Calculated properties

According to rev-vdW-DF2, CHCHC(ads) → CHC(ads) + CH(ads) on HfSi(210) (Si termination, cell axes b < c < a) has a length of the breaking C-C bond at the TS of 2.09 Å, a TS imaginary mode frequency with a frozen slab (absolute value) of 318 cm⁻¹, a total net Bader charge of the adsorbed species in the TS geometry of -2.39 e and a zero-point vibrational energy correction to the forward reaction barrier of -0.11 eV.
According to HSE06, the vacancy–P complex (VO–PSi) in zircon-type hafnium orthosilicate (charge 0, spin 1/2, about Cs symmetry, nucleus: Hf with 7 O at 2.11 to 2.26 Å, with the most spin) (remark: this charge is never the stable one) has a net spin within the atom's Voronoi cell of 0.357 electrons, a net s-electron spin within the atom's projector augmented-wave sphere of 0.005 electrons, a p-projected spin magnetization within the atom's PAW sphere of 0.006 electrons and a Nd↑ − Nd↓ in the atom's PAW sphere of 0.276 electrons.
At the r2SCAN with semicore states level, a Zn atom (bonded to 4 O at 1.87 to 1.99 Å) in amorphous Ga-Zn mixed oxide with a molar Ga-to-Zn ratio of 1:1 (quenched sample no. 6, free of defects) (remark: such values missed their lab check; a learned potential made the glass) shows a ⁶⁷Zn NQCC (C_Q) of -16.6 MHz.
According to r2SCAN, the Mg–La complex (MgHf–LaHf) in ferroelectric orthorhombic hafnium dioxide (ground-state structure at each charge state q) (remark: the pair may not be bound; not checked against measurements) has a (−/3−) transition level above the valence band of 0.93 eV, a ∂(ε(-1/-3) − E_VBM)/∂P of 14 meV/GPa and a d[EC − ε(-1/-3)]/dP of -3 meV/GPa.
At the DD-PBE0 on HSE06 geometries level, an interstitial H atom (H_i) in indium(III) phosphide (InP) (charge 0, spin 1/2, about C3v symmetry, nucleus: P with 4 In at 2.55 to 2.56 Å, 6.49 Å from the atom with the most spin, mean of 3 alike) (remark: this charge is never the stable one) shows a net spin within the atom's Voronoi cell of 0.017 electrons.
According to harmonic transition-state theory on rev-vdW-DF2, NbCl5(ads) → NbCl4(ads) + Cl(ads) on Si-terminated NbSi2(10-12), N(CH3)2-precovered at 3.3 nm⁻² (1.53 nm² of surface per periodic cell) (remark: this method missed its lab check on clean surfaces' barriers; the layer rearranges into a higher form than its reference, and a lower one may exist; the saddle has no imaginary mode on a rigid slab; the surface itself rearranges; the search may have missed a lower arrangement of the layer; may be too fast, as any rise to the separated fragments isn't counted) has a log10 of the forward rate coefficient in s⁻¹ at 200 °C of 10.8, a log10 of the forward rate coefficient in s⁻¹ at 300 °C of 11.1 and a log10 of the forward rate coefficient in s⁻¹ at 400 °C of 11.3.
At the r2SCAN level, an O atom (bonded to 1 In, 2 Ga and 1 Zn; 2.99 Å from the defect) at an O vacancy holding two H (charge 0; as two H on metals; the missing O was bonded to 3 In and 1 Zn; nearest metals Zn at 2.3 Å, In at 2.3 Å, In at 2.4 Å, In at 2.5 Å and In at 3.0 Å) in a-InGaZnO (In:Ga:Zn = 1:3:6) (remark: not checked against measurements; a learned potential made the glass; with the core hole its sign may differ) shows an O 1s binding energy shift in the initial-state approximation, relative to the O mean in the pristine film of 0.65 eV and an initial-state O 1s core-level shift (CLS) from the same atom's binding energy in the pristine structure of 0.01 eV.
At the HISS level, an Al antisite on the As site (AlAs) in aluminum arsenide (AlAs) (μ_tot(q = +2) = 2 μB, μ_tot(q = +1) = 3 μB) (remark: one charge is never the lowest (negative U); such values missed their lab check) shows a PL band width W(0 K) for electron capture by the +2 state of 0.33 eV.
At the RPBE ΔSCF on r2SCAN+rVV10 geometries level, a C atom (in C8H12Pt; bonded to H, 2 C and Pt) of reacted Pt(MeCp)Me3 (split into C8H12Pt (on Al and Ru), CH3 (on Al and Ru) and H (on Ru)) on clean (110) surface of RuAl (coverage = 1.00/nm2) (remark: not checked against measurements; other products may be lower) shows a core-level C 1s binding-energy shift (relative to C bonded to H, 2 C and Pt in gaseous Pt(MeCp)Me3, a mean over 2 such atoms, after adding the adsorbate-free surface's work function) of -1.58 eV.
At the harmonic transition-state theory on optB88-vdW//rev-vdW-DF2 level, the reaction Ni(dmap)* → Ni* + dmap* on Ni(111) (dmap: 1-dimethylamino-2-propoxide) (remark: the same calculation in rev-vdW-DF2 missed its lab check on barriers; no saddle, as the path falls straight to the products) shows a log10 of the forward rate coefficient in s⁻¹ at 200 °C of 5.9, a log10 of the forward rate coefficient in s⁻¹ at 300 °C of 6.9, a log10 of the forward rate coefficient in s⁻¹ at 400 °C of 7.6 and a log10 of the reverse rate constant in s⁻¹ at 300 °C, per site at unit coverages of 10.2.
At the PBEsol on HSE06 geometries level, Zn at the Ge position (ZnGe) in tetragonal germanium oxide (charge 0, spin 1, about Cs symmetry, nucleus: O with 2 Ge at 1.81 to 1.83 Å and 1 Zn at 1.95 Å, 4.04 Å from the atom with the most spin) (remark: another electronic state than HSE06's) shows an isotropic hyperfine parameter a for ¹⁷O of -8.88 MHz, a ¹⁷O anisotropic hfi parameter (A∥ − a)/2 of -7.20 MHz, a ¹⁷O quadrupolar coupling constant CQ of 7.23 MHz and a net spin within the atom's Voronoi cell of 0.112 electrons.
According to r2SCAN ΔSCF on r2SCAN+rVV10 geometries, a C atom (bonded to H, N and C, and to Si of the surface) of intact adsorbed pyrrole on bare NiSi(010), in the setting Pnma, whose b is the shortest axis (coverage 0.89 per nm²) (remark: not checked against measurements; the thin slab distorts; the surface is metastable, as it has a lower form) has a core-level C 1s binding-energy shift (relative to C bonded to H, N and C in gaseous pyrrole, after adding the adsorbate-free surface's work function) of -0.63 eV, an initial-state part of the C 1s shift (relative to C bonded to H, N and C in gaseous pyrrole, after adding the adsorbate-free surface's work function) of 2.00 eV and a final-state (screening) part of the C 1s shift (relative to C bonded to H, N and C in gaseous pyrrole, after adding the adsorbate-free surface's work function) of -2.63 eV.
At the PBEsol on r2SCAN geometries level, Sn at the N position (SnN) in molybdenum mononitride (MoN) in Pnma (element-rich limits at μi = μi(pure element) or where a vacancy formation energy reaches zero, other compounds neglected) (remark: not checked against measurements; the perfect host can distort, which makes this less sure) shows a solution energy of Sn under Mo-rich conditions, relative to bulk Sn of 8.01 eV and a solution energy of Sn under N-rich conditions, relative to bulk Sn of 9.08 eV.
According to r2SCAN+rVV10, S/Ge(100), coverage 3.1 S nm⁻², adsorbed on the clean p(2×2) buckled-dimer reconstruction (simulation cell with a 1.28 nm² cross-section parallel to the surface) (remark: a rebuilt layer, which a real surface needn't reach; from a provisional projection) has a mean S-Ge ICOHP for added S bonded to 2 Ge of -4.99 eV and an average S–Ge ICOBI of added S atoms coordinated to 2 Ge of 0.86.
According to PBEsol, interstitial Al (Al_i) diffusion in zirconium orthosilicate (ZrSiO4) in I41/amd (path: the lowest for long-range travel along one line, charge +3) (remark: not checked against measurements) has a migration energy barrier of 0.50 eV, a volume of migration, defined as +∂Em/∂p of 2.4 Å3, a ∂Em/∂ε_biax in the (001) plane, tensile strain positive of -78 meV/% and a strain derivative of the migration barrier for uniaxial stress along [100] (tensile strain positive) of -37 meV/%.
According to PW6B95-D3(BJ)//ωB97X-D3(BJ), the gas-phase abstraction Cu(N,N'-diisopropylacetamidinate) + NH2 → Cu(CH3CH(CH3)NC(CH3)NC(CH3)CH3) + NH3 (iPr-amd: N,N'-diisopropylacetamidinate) (remark: the same calculation in ωB97M-V missed its lab check on activation energies; the saddle lies below the separated products) has an enthalpy of the doublet transition state relative to the separated reactants at 298 K of -131.3 kJ mol⁻¹.
At the rev-vdW-DF2 level, CHCHNH* → CHCHN* + H* on the Al-terminated NiAl(100) surface (remark: this method missed its lab check) shows an activation energy from the adsorbed reactant of 1.35 eV.
According to PBEsol on r2SCAN+rVV10 geometries, an unsupported 6-cation-layer (100) slab cleaved from ferroelectric o-ZrO2 (Pca21) (polar axis along c, 1×2 cell, no passivation, 2 Zr replaced by In with 1 vacant O site(s) per 51 Å² cell, dopants in the middle layers) (remark: not checked against measurements; the doped film is only metastable; includes a rearrangement of a face) has a solution energy per In, taking up bixbyite In2O3 and giving off monoclinic ZrO2 of 0.782 eV per In and a magnitude of the doping-induced change in the vacuum-level step of 0.22 eV.
At the r2SCAN level, an O atom (bonded to 1 In and 3 Zn; 2.91 Å from the defect) at an O vacancy holding two H (charge 0; as two H on metals; the missing O was bonded to 2 In and 2 Zn; nearest metals Zn at 1.9 Å, In at 2.2 Å, In at 2.5 Å, Zn at 2.7 Å and Zn at 3.6 Å) in amorphous In-Zn mixed oxide with a molar In-to-Zn ratio of 1:5 (remark: such values missed their lab check; a learned potential made the glass) shows a C_Q (e²qQ/h) of ¹⁷O of -2.13 MHz and an electric-field-gradient (EFG) asymmetry η of 0.70.
At the rev-vdW-DF2//r2SCAN+rVV10 level, the reaction Al(acnac)2* + F* + Hacnac(g) → Al(acnac)3* + HF(g) (acnac = 4-iminopent-2-en-2-olate) at the added Al atom (originally bonded to 5 F) on alpha-AlF3 (01-12) slab with one surplus AlF3 formula unit on the surface (simulation cell with a 1.92 nm² cross-section parallel to the surface) (remark: not checked against measurements; a state may be metastable; crowded by its periodic images) shows a ΔE of ligand uptake of -0.12 eV.
According to PBEsol ΔSCF on HSE06 geometries, a Ga atom (bonded to 1 O at 1.85 Å and 2 N at 1.90 to 1.91 Å; 2.3 Å from the defect's centre; 0.6 Å into the GaN from the interface at the Ga face (0001) of GaN) at an N vacancy with added F (charge +2; 1.3 Å into the GaN from the interface at the Ga face (0001) of GaN) in a stack of Al2O3 on (0001) GaN (remark: atoms' shifts narrowly missed their lab check; one small model of the interface; the glass has partly ordered) has a Ga 2p core-level shift (CLS) from the mean binding energy inside the GaN in the absence of the defect of 1.82 eV, an initial-state (IS) core-level shift ΔEIS of Ga 2p, with the mean binding energy inside the defect-free GaN taken as zero of 1.53 eV and a screening part of ΔBE(Ga 2p) vs. avg. BE inside defect-free GaN of 0.29 eV.
According to r2SCAN with semicore states, an O atom (bonded to 2 In and 1 Ga at 1.84 to 2.25 Å) in a-InGaZnO (In:Ga:Zn = 2:1:2) (quenched sample no. 5, free of defects) (remark: such values missed their lab check; a learned potential made the glass) has a C_Q (e²qQ/h) of ¹⁷O of 4.58 MHz.
At the RPBE//rev-vdW-DF2 level, the reaction C6H6* → CHCHCHCHCHCH* on Rh(100) shows an activation energy from the adsorbed reactant of 1.63 eV and an apparent activation energy relative to the gas-phase reactant of 0.42 eV.
According to r2SCAN+rVV10//rev-vdW-DF2, the reaction AlI3* → AlI2* + I* on Al-terminated θ-CuAl2(001) precovered with 2.2 dmap per nm² (1.83 nm² cell, dmap: 1-dimethylamino-2-propoxide) (remark: the same calculation in rev-vdW-DF2 missed its lab check on clean surfaces' barriers; the surface itself rearranges; the clean surface's cell may differ in width; the clean surface's value is doubtful) has a transition-state energy relative to that on the clean surface, both referenced to the gas phase of -0.10 eV.
According to BEEF-vdW on rescaled rev-vdW-DF2 geometries, Si/Ti-terminated TiSi(210) with O in a subsurface interstitial position (axes b < c < a, 1.0 O atoms/nm², most stable site up to 2.15 Å deep) (remark: the same calculation in rev-vdW-DF2 missed its lab check on pure metals; a host atom moved far off its site) has an energy of absorption of oxygen with respect to gaseous H2O minus H2 (negative when exothermic) of 0.06 eV and a ΔE relative to on-surface O of 1.56 eV.
According to r2SCAN, interstitial Cl (Cl_i) diffusion in niobium trialuminide (NbAl3) in I4/mmm (highest-energy transition state of (001) in-plane migration, Cl with 3 Al and 1 Nb neighbors) (remark: rough, from a coarse k-mesh) has a trace of the relaxation volume tensor of 25.5 Å3.
At the HSE06 on r2SCAN geometries level, an In atom (bonded to 5 O; 3.84 Å from the defect) at interstitial H (charge -1; as a hydroxyl; nearest metals In at 2.4 Å, Ga at 2.6 Å, In at 2.6 Å, In at 2.7 Å and In at 2.8 Å) in amorphous In-Ga mixed oxide with a molar In-to-Ga ratio of 3:1 (remark: such values missed their lab check, which had only other elements; a learned potential made the glass; it may ionize in a larger cell; metals trap two of the electrons, and in HSE06 such forms are almost never as stable as charge +1) shows a ¹¹⁵In quadrupole coupling C_Q (eQV_zz/h) of 218 MHz.
According to rev-vdW-DF2, Ir(100) with adsorbed SiH3OC(CH3)(CHC(CH3)(O)) (remark: a lower, chelated state may have been missed) has a zero-point energy change on adsorption (ΔZPE) of -0.03 eV, an adsorbate net charge from Bader charge analysis of -0.43 e, a work-function difference between the surface with and without the adsorbate, one adsorbate per 1.19 nm² of -1.12 eV and a highest unscaled harmonic adsorbate frequency ω_max of 3031 cm⁻¹.
According to binary-encounter-Bethe (BEB) theory on G0W0 levels//ωB97X-D3(BJ), gaseous O2 (name: oxygen) (remark: this method missed its lab check) has a maximum total electron-impact ionization cross section of 2.86 Å².
According to harmonic transition-state theory on r2SCAN+rVV10//rev-vdW-DF2, the reaction Ru(C2H5)Cp(CO)2* + O* → Ru(cyclo[CCHCHCHCH])(C2H5)(CO)2* + OH* on Ru(10-11) (remark: the same calculation in rev-vdW-DF2 missed its lab check on barriers) has a 200 °C forward rate constant per site at unit coverages, log10(k/s⁻¹) of 4.2, a 300 °C forward rate constant per site at unit coverages, log10(k/s⁻¹) of 5.8 and a 400 °C forward rate constant per site at unit coverages, log10(k/s⁻¹) of 7.0.
According to binary-encounter-Bethe (BEB) theory on Hartree-Fock orbitals with an ωB97M-V threshold, gaseous InCl2(NH3) (name: amminedichloroindium) (remark: this method missed its lab check) has a maximum total electron-impact ionization cross section of 13.3 Å².
At the PBE0-D3(BJ)//ωB97X-D3(BJ) level, the reactant complex of the gas-phase reaction MoCp2 + Si(NH2)(OSiH3)3 → MoH(NHSi(OSiH3)3)Cp2 (triplet; second reactant: a molecular model of an amino group on oxide; surface modeled: silicon oxynitride) (remark: not checked against measurements) shows a H − H(separated reactants) at 298 K of -33.6 kJ mol⁻¹.